Simulation summary

reactant complex of the gas-phase protolysis Rh(CH2CHCHCH2)Cp + CH3C(O)OH → Rh(CH2CHCHCH2)(CH3C(O)O) + CpH, singlet; ωB97M-V//ωB97X-D3(BJ) (remark: not checked against measurements); relative enthalpy at 298 K (vs. separated reactants) -33.6 kJ/mol
reactant adduct of the vapor-phase abstraction step MoO2Cl2 + GeH3 → MoO2Cl + GeH3Cl, doublet; r2SCAN-D4//ωB97X-D3(BJ) (remark: not checked against measurements); relative enthalpy at 298 K (vs. separated reactants) -18.4 kJ/mol
the reactant complex of the gas-phase oxidative addition Rh(Me-amd)(CO)2 + SiH2Cl2 → Rh(Me-amd)(SiH2Cl)Cl(CO)2, singlet; Me-amd: N,N'-dimethylacetamidinate; PW6B95-D3(BJ)//ωB97X-D3(BJ) (remark: not checked against measurements); relative enthalpy at 298 K (vs. separated reactants) -28.1 kJ/mol
gas-phase adduct of TiF4 with CH3CH2OH preceding protonolysis to Ti(CH3CH2O)F3 and HF, singlet; PBE0-D3(BJ)//ωB97X-D3(BJ) (remark: not checked against measurements); relative enthalpy at 298 K (vs. separated reactants) -56.4 kJ/mol
reactant adduct of the vapor-phase abstraction step RhCl(CO)2 + GeH3 → Rh(CO)2 + GeH3Cl, doublet; r2SCAN-D4//ωB97X-D3(BJ) (remark: not checked against measurements); relative enthalpy at 298 K (vs. separated reactants) -148.0 kJ/mol
product-side complex on the gas-phase ligand-exchange pathway from ReCl5 + SiH(CH3)3 to ReHCl4 + SiCl(CH3)3, triplet; PW6B95-D3(BJ)//ωB97X-D3(BJ) (ωB97X-V for some structures) (remark: not checked against measurements; strong spin-orbit coupling is left out); relative enthalpy at 298 K (vs. separated reactants) -82.9 kJ/mol
reactant complex of the gas-phase abstraction Ir(EtCp)(CO)2 + H → Ir(cyclo[C(CH2CH2)CHCHCHCH])(CO)2 + H2, doublet; r2SCAN-D4//ωB97X-D3(BJ) (remark: not checked against measurements); relative enthalpy at 298 K (vs. separated reactants) -121.3 kJ/mol
reactant complex of the gas-phase oxidative addition Ir(C2H4)Cp + N2H4 → Ir(C2H4)(NH2)2Cp, singlet; PBE0-D3(BJ)//ωB97X-D3(BJ) (remark: not checked against measurements); relative enthalpy at 298 K (vs. separated reactants) -136.8 kJ/mol
the reactant complex of the gas-phase oxidative addition Rh(Me-amd)(CO) + H2S → RhH(Me-amd)(SH)(CO), singlet; Me-amd: N,N'-dimethylacetamidinate; PW6B95-D3(BJ)//ωB97X-D3(BJ) (remark: not checked against measurements); relative enthalpy at 298 K (vs. separated reactants) -118.5 kJ/mol
gas-phase adduct of Al(C2H5)3 with CH3CH2OH preceding protonolysis to Al(CH3CH2O)(C2H5)2 and C2H6, singlet; ωB97M-V//ωB97X-D3(BJ) (remark: not checked against measurements); relative enthalpy at 298 K (vs. separated reactants) -87.6 kJ/mol
prereaction complex for the ligand exchange Ir(CH3)F5(g) + Al(CH3)3(g) → Ir(CH3)2F4(g) + Al(CH3)2F(g), quartet; PBE0-D3(BJ)//ωB97X-D3(BJ) (remark: not checked against measurements; strong spin-orbit coupling is left out); relative enthalpy at 298 K (vs. separated reactants) -253.5 kJ/mol
reactant complex of the gas-phase protolysis MoO2(acac)2 + (CH3)3CNH2 → MoO2((CH3)3CNH)(acac) + Hacac, singlet; Hacac: acetylacetone (enol), acac: acetylacetonate; PBE0-D3(BJ)//ωB97X-D3(BJ) (remark: not checked against measurements); relative enthalpy at 298 K (vs. separated reactants) -32.7 kJ/mol
intermediate in the gas-phase ligand-exchange reaction Pt(CH2CHCH2)2 + GeH4 → PtH(CH2CHCH2) + GeH3CH2CHCH2, singlet, whose only reacting bonds are the old Pt-C and the new Pt-H; PBE0-D3(BJ)//ωB97X-D3(BJ) (remark: not checked against measurements); relative enthalpy at 298 K (vs. separated reactants) -16.8 kJ/mol
product-side complex on the gas-phase ligand-exchange pathway from HfH3(CH3O) + SiH4 to HfH4 + SiH3OCH3, singlet; PW6B95-D3(BJ)//ωB97X-D3(BJ) (remark: not checked against measurements); relative enthalpy at 298 K (vs. separated reactants) 59.4 kJ/mol
entrance-channel complex of the gas-phase abstraction reaction Sb(N(CH3)2)3 + Cl -> Sb(CH3NCH2)(N(CH3)2)2 + HCl, doublet; ωB97M-V//ωB97X-D3(BJ) (remark: not checked against measurements); relative enthalpy at 298 K (vs. separated reactants) -163.4 kJ/mol
intermediate in the gas-phase ligand-exchange reaction Ti(CH3)Cl3 + AlI3 → Ti(CH3)Cl2I + AlClI2, singlet, with both the old and the new bonds; r2SCAN-D4//ωB97X-D3(BJ) (remark: not checked against measurements); relative enthalpy at 298 K (vs. separated reactants) -49.5 kJ/mol
pre-reaction complex of the gas-phase insertion TiI4 + SiHCl → Ti(SiHClI)I3, singlet; PBE0-D3(BJ)//ωB97X-D3(BJ) (remark: not checked against measurements); relative enthalpy at 298 K (vs. separated reactants) -89.9 kJ/mol
product complex of the gas-phase ligand exchange InCl3 + Al(N(CH3)2)3 → In(N(CH3)2)Cl2 + Al(N(CH3)2)2Cl, singlet; r2SCAN-D4//ωB97X-D3(BJ) (remark: not checked against measurements); relative enthalpy at 298 K (vs. separated reactants) -239.6 kJ/mol
prereaction complex for the ligand exchange ZnCl2(g) + SiH2I2(g) → ZnClI(g) + SiH2ClI(g), singlet; r2SCAN-D4//ωB97X-D3(BJ) (remark: not checked against measurements); relative enthalpy at 298 K (vs. separated reactants) -28.9 kJ/mol
reactant complex of the gas-phase ligand exchange PtH2(MeCp)(CH3) + BH3 → PtH3(MeCp) + BH2CH3, singlet; ωB97M-V//ωB97X-D3(BJ) (remark: not checked against measurements); relative enthalpy at 298 K (vs. separated reactants) -37.6 kJ/mol
the product complex of the gas-phase abstraction Si(CH3)3(N(CH3)2) + F → Si(CH2)(CH3)2(N(CH3)2) + HF, doublet; ωB97M-V//ωB97X-D3(BJ) (remark: not checked against measurements); relative enthalpy at 298 K (vs. separated reactants) -187.7 kJ/mol
the reactant complex of the gas-phase reaction MoH2Cp2 + SiF(OH)(OSiH3)2 → MoH(OSiF(OSiH3)2)Cp2 + H2, singlet; second reactant: a molecular model of a silanol beside a fluoride; surface modeled: silica; r2SCAN-D4//ωB97X-D3(BJ) (remark: not checked against measurements); relative enthalpy at 298 K (vs. separated reactants) -47.6 kJ/mol
product complex of the gas-phase ligand exchange Hf(N(CH3)2)4 + SiH(CH3)3 → HfH(N(CH3)2)3 + Si(CH3)3(N(CH3)2), singlet; r2SCAN-D4//ωB97X-D3(BJ) (remark: not checked against measurements); relative enthalpy at 298 K (vs. separated reactants) 5.5 kJ/mol
gas-phase adduct of GeCl3OH with H2O preceding protonolysis to GeCl2(OH)2 and HCl, singlet; PBE0-D3(BJ)//ωB97X-D3(BJ) (remark: not checked against measurements); relative enthalpy at 298 K (vs. separated reactants) -29.7 kJ/mol
product-side complex on the gas-phase ligand-exchange pathway from WH2F4 + AlH3 to WH3F3 + AlH2F, singlet; PBE0-D3(BJ)//ωB97X-D3(BJ) (remark: not checked against measurements); relative enthalpy at 298 K (vs. separated reactants) -257.7 kJ/mol
reactant complex of the protolysis reaction AlH(CH3)2 + CH3C(O)OH → AlH(CH3C(O)O)(CH3) + CH4 in the gas phase, singlet; ωB97M-V//ωB97X-D3(BJ) (remark: not checked against measurements); relative enthalpy at 298 K (vs. separated reactants) -92.0 kJ/mol
reactant complex of the gas-phase protolysis Cu(hfac)(vtms) + N2H4 → Cu(NH2NH)(vtms) + Hhfac, singlet; Hhfac: hexafluoroacetylacetone (enol), hfac: hexafluoroacetylacetonate, vtms: vinyltrimethylsilane, SiC5H12; PW6B95-D3(BJ)//ωB97X-D3(BJ) (remark: not checked against measurements); relative enthalpy at 298 K (vs. separated reactants) -53.2 kJ/mol
reactant complex of the gas-phase oxidative addition Rh(hfac)(CO) + HCl → RhH(hfac)Cl(CO), singlet; hfac: hexafluoroacetylacetonate; ωB97M-V//ωB97X-D3(BJ) (remark: not checked against measurements); relative enthalpy at 298 K (vs. separated reactants) -83.6 kJ/mol
reactant complex of the gas-phase oxidative addition Cu(hfac) + NH3 → CuH(hfac)(NH2), singlet; hfac: hexafluoroacetylacetonate; r2SCAN-D4//ωB97X-D3(BJ) (remark: not checked against measurements); relative enthalpy at 298 K (vs. separated reactants) -144.8 kJ/mol
reactant complex of the gas-phase abstraction Rh(MeCp)(chd) + CH3 → Rh(cyclo[C(CH2)CHCHCHCH])(chd) + CH4, doublet; chd: 1,3-cyclohexadiene; r2SCAN-D4//ωB97X-D3(BJ) (remark: not checked against measurements); relative enthalpy at 298 K (vs. separated reactants) -1.6 kJ/mol
product-side complex on the gas-phase ligand-exchange pathway from PtF6 + SiCl4 to PtClF5 + SiCl3F, triplet; r2SCAN-D4//ωB97X-D3(BJ) (remark: not checked against measurements; strong spin-orbit coupling is left out); relative enthalpy at 298 K (vs. separated reactants) -127.4 kJ/mol
the product complex of the gas-phase ligand exchange MoF5 + SiH(CH3)3 → MoHF4 + SiF(CH3)3, doublet; ωB97M-V//ωB97X-D3(BJ) (remark: not checked against measurements); relative enthalpy at 298 K (vs. separated reactants) -102.9 kJ/mol